First-principles data

## Lu_Al substitutional defect at the 180° DW on (10-10) in wz-AlN, zigzag IDB*, defect charge 0 e, 1 defect/93 Å² of domain wall, wall constrained to stay flat while moving
PBEsol on r2SCAN+rVV10 geometries results
remark: not checked against measurements
activation energy of the single wall step that crosses the defect, taken in the easier direction: 2.938 eV
ΔE‡ of the domain-wall step through the defect, harder direction: 3.035 eV
highest overall energy barrier for domain-wall motion past the defect in the easier direction: 2.995 eV
overall barrier to wall passage through the defect, higher-barrier direction: 3.035 eV
energy barrier for moving the defect-free domain wall over the same wall area: 2.868 eV

## Cr_Ga substitutional defect at the 180° DW on (10-10) in wz-GaN, zigzag IDB*, defect charge 0 e, 1 defect/99 Å² of domain wall, wall constrained to stay flat while moving
r2SCAN+rVV10 results
remark: not checked against measurements
activation energy of the single wall step that crosses the defect, taken in the easier direction: 3.046 eV
ΔE‡ of the domain-wall step through the defect, harder direction: 3.291 eV
highest overall energy barrier for domain-wall motion past the defect in the easier direction: 3.705 eV
overall barrier to wall passage through the defect, higher-barrier direction: 3.716 eV
energy barrier for moving the defect-free domain wall over the same wall area: 3.439 eV

## proton bound to O at the 180° domain wall on (11-20) in R3c LiTaO3, Y-type wall, q = +1, defect at (0.625, 0.875, 0.25) in the rhombohedral cell of the paraelectric parent, 81 Å² of wall per defect
LDA on r2SCAN+rVV10 geometries results
remark: not checked against measurements; the defect changes its form as the wall passes; uncorrected for its images' field, which can attract the wall
activation energy of the single wall step that crosses the defect, taken in the easier direction: 0.107 eV
ΔE‡ of the domain-wall step through the defect, harder direction: 0.130 eV
highest overall energy barrier for domain-wall motion past the defect in the easier direction: 0.613 eV
overall barrier to wall passage through the defect, higher-barrier direction: 0.643 eV

## N in place of O at the 180° domain wall on (010) in polar orthorhombic (Pca21) HfO2, with the tetragonal pattern reversed and the polar layers in register, which is locally Pbca, at +1% biaxial strain across the polar axis, charge -1, defect at (0.25, 0.75, 0.25) of the non-polar parent's cell, 3-fold O site, one defect per 53 Å² of wall, wall moving with oxygen crossing the cation plane
HSE06 on r2SCAN+rVV10 geometries results
remark: not checked against measurements; uncorrected for its images' field, which can attract the wall
activation energy of the single wall step that crosses the defect, taken in the easier direction: 0.964 eV
ΔE‡ of the domain-wall step through the defect, harder direction: 1.033 eV
highest overall energy barrier for domain-wall motion past the defect in the easier direction: 1.049 eV
overall barrier to wall passage through the defect, higher-barrier direction: 1.091 eV

## La(Hf) substitutional point defect at the 180° domain wall with (010) wall plane in FE orthorhombic Pca2_1 HfO2, defect of charge -1 at (0, 0, 0) in paraelectric parent coordinates, one per 53 Å² of wall, tetragonal pattern unreversed, polar layers unshifted, oxygen staying within its cation tetrahedron as the wall advances
PBEsol on r2SCAN+rVV10 geometries results
remark: not checked against measurements; uncorrected for its images' field, which can attract the wall
activation energy of the single wall step that crosses the defect, taken in the easier direction: 0.032 eV
ΔE‡ of the domain-wall step through the defect, harder direction: 0.429 eV
highest overall energy barrier for domain-wall motion past the defect in the easier direction: 0.480 eV
overall barrier to wall passage through the defect, higher-barrier direction: 0.649 eV

## a vacancy of O at the 180° domain wall on (010) in polar orthorhombic (Pca21) HfO2, with the tetragonal pattern reversed and the polar layers in register, which is locally Pbca, charge 0, defect at (0.25, 0.25, 0.25) of the non-polar parent's cell, 4-fold O site, one defect per 53 Å² of wall, wall moving with oxygen crossing the cation plane
r2SCAN on r2SCAN+rVV10 geometries results
remark: not checked against measurements
activation energy of the single wall step that crosses the defect, taken in the easier direction: 0.900 eV
ΔE‡ of the domain-wall step through the defect, harder direction: 0.901 eV
highest overall energy barrier for domain-wall motion past the defect in the easier direction: 0.900 eV
overall barrier to wall passage through the defect, higher-barrier direction: 0.906 eV
energy barrier for moving the defect-free domain wall over the same wall area: 0.856 eV

## V_N at a (21-30) 180° domain wall in wurtzite AlN, kinked IDB*, kink spacing 2½ cells, migrating by kink motion, charge state +1, one defect per 123 Å² of wall
r2SCAN+rVV10 results
remark: not checked against measurements; uncorrected for its images' field, which can attract the wall
activation energy of the single wall step that crosses the defect, taken in the easier direction: 0.902 eV
ΔE‡ of the domain-wall step through the defect, harder direction: 0.905 eV
highest overall energy barrier for domain-wall motion past the defect in the easier direction: 1.754 eV
overall barrier to wall passage through the defect, higher-barrier direction: 1.754 eV

## Hf_Ti at the 180° domain wall parallel to (100) in the tetragonal phase of BaTiO3, SrTiO3-clamped a and b axes, net charge 0 on the defect, crystal coordinates (0.5, 0.5, 0.5) in the non-polar parent cell, defect density on the wall 1 per 65 Å², wall moving as a whole flat front
r2SCAN on r2SCAN+rVV10 geometries results
remark: not checked against measurements
activation energy of the single wall step that crosses the defect, taken in the easier direction: 0.173 eV
ΔE‡ of the domain-wall step through the defect, harder direction: 0.173 eV
highest overall energy barrier for domain-wall motion past the defect in the easier direction: 0.338 eV
overall barrier to wall passage through the defect, higher-barrier direction: 0.338 eV
energy barrier for moving the defect-free domain wall over the same wall area: 0.312 eV

## Zr(Hf) substitutional point defect at the 180° domain wall with (100) wall plane in FE orthorhombic Pca2_1 HfO2, defect of charge 0 at (0.5, 0, 0.5) in paraelectric parent coordinates, one per 51 Å² of wall, tetragonal pattern unreversed, polar layers unshifted, oxygen staying within its cation tetrahedron as the wall advances
HSE06 on r2SCAN+rVV10 geometries results
remark: not checked against measurements; the fixed cell favours places midway through a step; depends on the cell's width
activation energy of the single wall step that crosses the defect, taken in the easier direction: 0.310 eV
ΔE‡ of the domain-wall step through the defect, harder direction: 0.310 eV
highest overall energy barrier for domain-wall motion past the defect in the easier direction: 0.342 eV
overall barrier to wall passage through the defect, higher-barrier direction: 0.342 eV

## La(Hf) substitutional point defect at the 180° domain wall with (010) wall plane in FE orthorhombic Pca2_1 Hf0.5Zr0.5O2, with the tetragonal pattern kept and the polar layers in register, cations ordered in planes that alternate along c, at -2% biaxial strain across the polar axis, charge -1, defect at (0, 0, 0) of the non-polar parent's cell, one defect per 53 Å² of wall, wall moving with oxygen staying in its cation tetrahedron
LDA on r2SCAN+rVV10 geometries results
remark: not checked against measurements; the periodic cell distorts the wall's potential step; a lower state, in which the wall leaves or distant rows reverse, isn't counted; corrected for a drift in the clean cell's energy; uncorrected for its images' field, which can attract the wall
activation energy of the single wall step that crosses the defect, taken in the easier direction: 0.287 eV
ΔE‡ of the domain-wall step through the defect, harder direction: 0.318 eV

## V_Ga at a (10-10) 180° domain wall in wurtzite GaN, zigzag IDB*, defect charge -3 e, 1 defect/99 Å² of domain wall, wall constrained to stay flat while moving
HSE06 on r2SCAN+rVV10 geometries results
remark: not checked against measurements; uncorrected for its images' field, which can attract the wall
activation energy of the single wall step that crosses the defect, taken in the easier direction: 2.053 eV
ΔE‡ of the domain-wall step through the defect, harder direction: 3.022 eV
highest overall energy barrier for domain-wall motion past the defect in the easier direction: 4.107 eV
overall barrier to wall passage through the defect, higher-barrier direction: 4.181 eV

## GaN (wurtzite, V_Ga + O_N pair at the 180° DW, wall plane (10-10)), zigzag inversion domain wall IDB*, charge -2, defect on sites (0.333, 0.667, 0) and (0.333, 0.667, -0.5) of the non-polar prototype cell, one defect in every 99 Å² of wall plane, wall held planar throughout its motion
r2SCAN+rVV10 results
remark: not checked against measurements; the defect partly reverses its neighbours; uncorrected for its images' field, which can attract the wall
activation energy of the single wall step that crosses the defect, taken in the easier direction: 2.138 eV
ΔE‡ of the domain-wall step through the defect, harder direction: 2.702 eV
highest overall energy barrier for domain-wall motion past the defect in the easier direction: 3.712 eV
overall barrier to wall passage through the defect, higher-barrier direction: 4.763 eV

## Yb_Al substitutional defect at the 180° DW on (10-10) in wz-AlN, zigzag IDB*, defect charge 0 e, 1 defect/185 Å² of domain wall, wall constrained to stay flat while moving
LDA on r2SCAN+rVV10 geometries results
remark: not checked against measurements
activation energy of the single wall step that crosses the defect, taken in the easier direction: 5.710 eV
ΔE‡ of the domain-wall step through the defect, harder direction: 5.857 eV
highest overall energy barrier for domain-wall motion past the defect in the easier direction: 5.864 eV
overall barrier to wall passage through the defect, higher-barrier direction: 5.865 eV
energy barrier for moving the defect-free domain wall over the same wall area: 5.791 eV

## N(O) substitutional point defect at the 180° domain wall with (110) wall plane in FE orthorhombic Pca2_1 Hf0.5Zr0.5O2, with the tetragonal pattern reversed and the polar layers in register, cations ordered in planes that alternate along c, charge -1, defect at (0.25, 0.75, 0.25) of the non-polar parent's cell, 3-fold O site, one defect per 74 Å² of wall, wall moving with oxygen crossing the cation plane
LDA on r2SCAN+rVV10 geometries results
remark: not checked against measurements; depends on the cell's width; uncorrected for its images' field, which can attract the wall
activation energy of the single wall step that crosses the defect, taken in the easier direction: 0.240 eV
ΔE‡ of the domain-wall step through the defect, harder direction: 0.315 eV
highest overall energy barrier for domain-wall motion past the defect in the easier direction: 0.335 eV
overall barrier to wall passage through the defect, higher-barrier direction: 0.335 eV

## C in place of N at the 180° domain wall on (21-30) in wurtzite AlN, an IDB* with a kink every 2½ cells, whose step moves those kinks, at -2% biaxial strain across the polar axis, charge -1, one defect per 81 Å² of wall
r2SCAN+rVV10 results
remark: not checked against measurements; uncorrected for its images' field, which can attract the wall
activation energy of the single wall step that crosses the defect, taken in the easier direction: 1.107 eV
ΔE‡ of the domain-wall step through the defect, harder direction: 1.109 eV
highest overall energy barrier for domain-wall motion past the defect in the easier direction: 1.374 eV
overall barrier to wall passage through the defect, higher-barrier direction: 1.390 eV

## B in place of Al at the 180° domain wall on (21-30) in wurtzite AlN, an IDB* with a kink every 2½ cells, whose step moves those kinks, at +4% biaxial strain across the polar axis, charge 0, one defect per 83 Å² of wall
LDA on r2SCAN+rVV10 geometries results
remark: not checked against measurements
activation energy of the single wall step that crosses the defect, taken in the easier direction: 0.546 eV
ΔE‡ of the domain-wall step through the defect, harder direction: 0.570 eV
highest overall energy barrier for domain-wall motion past the defect in the easier direction: 0.681 eV
overall barrier to wall passage through the defect, higher-barrier direction: 0.690 eV
energy barrier for moving the defect-free domain wall over the same wall area: 0.598 eV

## H⁺ bound to O at the 180° (010) domain wall in orthorhombic Pca2_1 ZrO2, Pbca-type wall (tetragonal X_2⁻ mode changes sign, polar layers in register), net charge +1, defect at fractional position (0.25, 0.75, 0.25) of the nonpolar parent, O site with CN = 3, wall area 54 Å² per defect, wall migration by the shift-across path (O crosses the cation plane)
r2SCAN+rVV10 results
remark: not checked against measurements; uncorrected for its images' field, which can attract the wall
activation energy of the single wall step that crosses the defect, taken in the easier direction: 0.655 eV
ΔE‡ of the domain-wall step through the defect, harder direction: 0.697 eV
highest overall energy barrier for domain-wall motion past the defect in the easier direction: 0.727 eV
overall barrier to wall passage through the defect, higher-barrier direction: 0.744 eV

## Sc in place of Al at the 180° domain wall on (10-10) in wurtzite AlN, the zigzag inversion boundary IDB*, at +2% biaxial strain across the polar axis, charge 0, one defect per 93 Å² of wall, wall moving held flat
PBEsol on r2SCAN+rVV10 geometries results
remark: not checked against measurements
activation energy of the single wall step that crosses the defect, taken in the easier direction: 2.177 eV
ΔE‡ of the domain-wall step through the defect, harder direction: 2.328 eV
highest overall energy barrier for domain-wall motion past the defect in the easier direction: 2.422 eV
overall barrier to wall passage through the defect, higher-barrier direction: 2.434 eV
energy barrier for moving the defect-free domain wall over the same wall area: 2.288 eV

## W_Ti at the 180° domain wall parallel to (100) in the tetragonal phase of PbTiO3, SrTiO3-clamped a and b axes, net charge +2 on the defect, crystal coordinates (0.5, 0.5, 0.5) in the non-polar parent cell, defect density on the wall 1 per 65 Å², wall moving as a whole flat front
LDA on r2SCAN+rVV10 geometries results
remark: not checked against measurements; uncorrected for its images' field, which can attract the wall; may not be converged with the cell's length
activation energy of the single wall step that crosses the defect, taken in the easier direction: 0.413 eV
ΔE‡ of the domain-wall step through the defect, harder direction: 0.414 eV
highest overall energy barrier for domain-wall motion past the defect in the easier direction: 0.421 eV
overall barrier to wall passage through the defect, higher-barrier direction: 0.422 eV

## Al_Zn substitutional defect at the 180° DW on (10-10) in wz-ZnO, zigzag IDB*, defect charge +1 e, 1 defect/201 Å² of domain wall, wall constrained to stay flat while moving
PBEsol on r2SCAN+rVV10 geometries results
remark: not checked against measurements; uncorrected for its images' field, which can attract the wall
activation energy of the single wall step that crosses the defect, taken in the easier direction: 2.568 eV
ΔE‡ of the domain-wall step through the defect, harder direction: 2.712 eV
highest overall energy barrier for domain-wall motion past the defect in the easier direction: 2.958 eV
overall barrier to wall passage through the defect, higher-barrier direction: 2.961 eV

## N-bonded H_i⁺ at the (10-10) 180° domain wall in w-AlN, zigzag IDB*, defect charge +1 e, 1 defect/185 Å² of domain wall, wall constrained to stay flat while moving
PBEsol on r2SCAN+rVV10 geometries results
remark: not checked against measurements; the path didn't fully converge; uncorrected for its images' field, which can attract the wall
activation energy of the single wall step that crosses the defect, taken in the easier direction: 4.636 eV
ΔE‡ of the domain-wall step through the defect, harder direction: 5.340 eV
highest overall energy barrier for domain-wall motion past the defect in the easier direction: 6.146 eV
overall barrier to wall passage through the defect, higher-barrier direction: 6.220 eV

## Ta_Ti at the 180° domain wall parallel to (100) in the tetragonal phase of PbTiO3, SrTiO3-clamped a and b axes, net charge +1 on the defect, crystal coordinates (0.5, 0.5, 0.5) in the non-polar parent cell, defect density on the wall 1 per 65 Å², wall moving as a whole flat front
LDA on r2SCAN+rVV10 geometries results
remark: not checked against measurements; uncorrected for its images' field, which can attract the wall; may not be converged with the cell's length
activation energy of the single wall step that crosses the defect, taken in the easier direction: 0.307 eV
ΔE‡ of the domain-wall step through the defect, harder direction: 0.308 eV
highest overall energy barrier for domain-wall motion past the defect in the easier direction: 0.396 eV
overall barrier to wall passage through the defect, higher-barrier direction: 0.398 eV

## a vacancy of O at the 180° domain wall on (010) in polar orthorhombic (Pca21) ZrO2, with the tetragonal pattern reversed and the polar layers in register, which is locally Pbca, charge +2, defect at (0.25, 0.75, 0.25) of the non-polar parent's cell, 3-fold O site, one defect per 54 Å² of wall, wall moving with oxygen crossing the cation plane
PBEsol on r2SCAN+rVV10 geometries results
remark: not checked against measurements; uncorrected for its images' field, which can attract the wall
activation energy of the single wall step that crosses the defect, taken in the easier direction: 0.858 eV
ΔE‡ of the domain-wall step through the defect, harder direction: 0.960 eV
highest overall energy barrier for domain-wall motion past the defect in the easier direction: 1.007 eV
overall barrier to wall passage through the defect, higher-barrier direction: 1.008 eV

## Zr(Hf) substitutional point defect at the 180° domain wall with (110) wall plane in FE orthorhombic Pca2_1 Hf0.5Zr0.5O2, with the tetragonal pattern reversed and the polar layers in register, cations ordered in planes that alternate along c, charge 0, defect at (0.5, 0.5, 0) of the non-polar parent's cell, one defect per 74 Å² of wall, wall moving with oxygen crossing the cation plane
LDA on r2SCAN+rVV10 geometries results
remark: not checked against measurements; depends on the cell's width
activation energy of the single wall step that crosses the defect, taken in the easier direction: 0.244 eV
ΔE‡ of the domain-wall step through the defect, harder direction: 0.275 eV
highest overall energy barrier for domain-wall motion past the defect in the easier direction: 0.281 eV
overall barrier to wall passage through the defect, higher-barrier direction: 0.282 eV
energy barrier for moving the defect-free domain wall over the same wall area: 0.257 eV

## a vacancy of O at the 180° domain wall on (10-10) in wurtzite ZnO, the zigzag inversion boundary IDB*, charge 0, one defect per 101 Å² of wall, wall moving held flat
r2SCAN on r2SCAN+rVV10 geometries results
remark: not checked against measurements
activation energy of the single wall step that crosses the defect, taken in the easier direction: 1.396 eV
ΔE‡ of the domain-wall step through the defect, harder direction: 1.425 eV
highest overall energy barrier for domain-wall motion past the defect in the easier direction: 1.568 eV
overall barrier to wall passage through the defect, higher-barrier direction: 1.568 eV
energy barrier for moving the defect-free domain wall over the same wall area: 1.477 eV

## Si(Hf) substitutional point defect at the 180° domain wall with (010) wall plane in FE orthorhombic Pca2_1 HfO2, defect of charge 0 at (0, 0, 0) in paraelectric parent coordinates, one per 53 Å² of Pbca-like wall, tetragonal pattern inverted, polar layers unshifted, oxygen traversing the cation plane as the wall advances
r2SCAN+rVV10 results
remark: not checked against measurements
activation energy of the single wall step that crosses the defect, taken in the easier direction: 0.434 eV
ΔE‡ of the domain-wall step through the defect, harder direction: 0.864 eV
highest overall energy barrier for domain-wall motion past the defect in the easier direction: 1.219 eV
overall barrier to wall passage through the defect, higher-barrier direction: 1.229 eV
energy barrier for moving the defect-free domain wall over the same wall area: 0.826 eV

## Mg_Al substitutional defect at the 180° DW on (21-30) in wz-AlN, kinked IDB*, kink spacing 2½ cells, migrating by kink motion, charge state -1, one defect per 82 Å² of wall
r2SCAN+rVV10 results
remark: not checked against measurements; uncorrected for its images' field, which can attract the wall
activation energy of the single wall step that crosses the defect, taken in the easier direction: 0.904 eV
ΔE‡ of the domain-wall step through the defect, harder direction: 0.912 eV
highest overall energy barrier for domain-wall motion past the defect in the easier direction: 1.123 eV
overall barrier to wall passage through the defect, higher-barrier direction: 1.181 eV

## F(O) substitutional point defect at the 180° domain wall with (010) wall plane in FE orthorhombic Pca2_1 HfO2, Pbca-type wall (tetragonal X_2⁻ mode changes sign, polar layers in register), net charge +1, defect at fractional position (0.25, 0.75, 0.25) of the nonpolar parent, O site with CN = 3, wall area 53 Å² per defect, wall migration by the shift-across path (O crosses the cation plane)
LDA on r2SCAN+rVV10 geometries results
remark: not checked against measurements; uncorrected for its images' field, which can attract the wall
activation energy of the single wall step that crosses the defect, taken in the easier direction: 0.878 eV
ΔE‡ of the domain-wall step through the defect, harder direction: 0.938 eV
highest overall energy barrier for domain-wall motion past the defect in the easier direction: 0.950 eV
overall barrier to wall passage through the defect, higher-barrier direction: 0.951 eV

## Mg_Ti–V_O pair at a (100)-oriented 180° domain wall of tetragonal PbTiO3, a and b fixed to the SrTiO3 lattice, charge state 0, defect pair at (0.5, 0.5, 0.5) and (0.5, 0.5, 0) in the nonpolar parent cell, wall area 65 Å² per pair, wall kept planar during motion
PBEsol on r2SCAN+rVV10 geometries results
remark: not checked against measurements; the defect partly reverses its neighbours
activation energy of the single wall step that crosses the defect, taken in the easier direction: 0.173 eV
ΔE‡ of the domain-wall step through the defect, harder direction: 0.184 eV
highest overall energy barrier for domain-wall motion past the defect in the easier direction: 0.421 eV
overall barrier to wall passage through the defect, higher-barrier direction: 0.589 eV

## Ti(Hf) substitutional point defect at the 180° domain wall with (100) wall plane in FE orthorhombic Pca2_1 HfO2, with the tetragonal pattern reversed and the polar layers in register, charge 0, defect at (0, 0, 0) of the non-polar parent's cell, one defect per 51 Å² of wall, wall moving with oxygen crossing the cation plane
r2SCAN on r2SCAN+rVV10 geometries results
remark: not checked against measurements
activation energy of the single wall step that crosses the defect, taken in the easier direction: 0.019 eV
ΔE‡ of the domain-wall step through the defect, harder direction: 0.135 eV
highest overall energy barrier for domain-wall motion past the defect in the easier direction: 0.229 eV
overall barrier to wall passage through the defect, higher-barrier direction: 0.262 eV
energy barrier for moving the defect-free domain wall over the same wall area: 0.090 eV

## Nb substituting for Ta at a (11-20)-oriented 180° domain wall in R3c LiTaO3, Y-type wall, q = 0, defect at (0.5, 0.5, 0.5) in the rhombohedral cell of the paraelectric parent, 81 Å² of wall per defect
HSE06 on r2SCAN+rVV10 geometries results
remark: not checked against measurements
activation energy of the single wall step that crosses the defect, taken in the easier direction: 0.124 eV
ΔE‡ of the domain-wall step through the defect, harder direction: 0.125 eV
highest overall energy barrier for domain-wall motion past the defect in the easier direction: 0.160 eV
overall barrier to wall passage through the defect, higher-barrier direction: 0.162 eV
energy barrier for moving the defect-free domain wall over the same wall area: 0.099 eV

## proton bound to O at the 180° domain wall on (100) in tetragonal BaTiO3, SrTiO3-clamped a and b axes, net charge +1 on the defect, crystal coordinates (0.5, 0, 0.5) in the non-polar parent cell, defect density on the wall 1 per 65 Å², wall moving as a whole flat front
LDA on r2SCAN+rVV10 geometries results
remark: not checked against measurements; the path didn't fully converge; uncorrected for its images' field, which can attract the wall; may not be converged with the cell's length
activation energy of the single wall step that crosses the defect, taken in the easier direction: 0.409 eV
ΔE‡ of the domain-wall step through the defect, harder direction: 0.410 eV
highest overall energy barrier for domain-wall motion past the defect in the easier direction: 0.409 eV
overall barrier to wall passage through the defect, higher-barrier direction: 0.410 eV